Sc-O bond scission in Sc(OH)<sub>2</sub>(H<sub>2</sub>O)-OSi(OH)<sub>3</sub> (Sc silicate cluster model) by aqueous HF in the presence of H<sub>3</sub>O⁺ (1 M pre-complexed etchant, +3 explicit H2O, new metal-ligand bond forms first) was studied in PBE0-D3(BJ)/SMD//B3LYP-D4 (remark: this method missed its lab check; includes the metal's uptake of water; the metal may hold too few waters; forms with a further bridge, which can be much lower, were left out), where its G<sub>rel</sub> of the product complex (25 °C, reference: infinitely separated reactants) equals -112.8 kJ/mol.
Within r²SCAN-D4/SMD//B3LYP-D4, the aqueous cleavage of the Si-O bond of Si-OH at a corner of the cube Si8O12, whose other corners bear H (a cluster model of SiO2) by HF2⁻ (3 further explicit waters, etchant at 1 mol/L, associative path) (remark: this method missed its lab check) is found to have a G<sub>rel</sub> of the product complex (25 °C, reference: infinitely separated reactants) of 33.6 kJ/mol.